## ordered SnGe0.5Si1.5N4 (Pm), biaxial ε_∥ = -2%, (001) plane
PBEsol results
remark: doubtful
hole effective mass (harmonic mean over directions): 2.661 m_e

## Mo4S3Se2Te3 (Pm), +3% biaxial strain in the (001) plane, other dimensions held
LDA results
hole effective mass (harmonic mean over directions): 0.952 m_e

## AlB5N6 (Amm2)
GFN1-xTB (tight binding) results
remark: doubtful: it relaxed to a cell whose proportions differ from the given one's by over 8%
hole effective mass (harmonic mean over directions): 1.803 m_e

## Ag2PbPI (P3m1)
rev-vdW-DF2 results
hole effective mass (harmonic mean over directions): 0.333 m_e
G_Hill: 15.55 GPa
E_VRH: 41.44 GPa
C11: 67.60 GPa
C12: 31.61 GPa

## MgZn2Se3 (Imm2), +4.5% strain applied along the [001] axis
r²SCAN results
hole effective mass (harmonic mean over directions): 0.365 m_e
energy relative to the unstrained structure: 6.738 meV/atom
uniaxial stress (tension positive): 2.161 GPa

## ScAlO3 (R3c), +2% uniaxial strain along [1-100]
SCAN results
hole effective mass (harmonic mean over directions): 1.070 m_e

## Li2La2Si3O10 (I4/mmm)
PBEsol results
hole effective mass (harmonic mean over directions): 1.285 m_e

## ordered K0.5Li0.5NbO3 (R32)
PBE results
hole effective mass (harmonic mean over directions): 2.475 m_e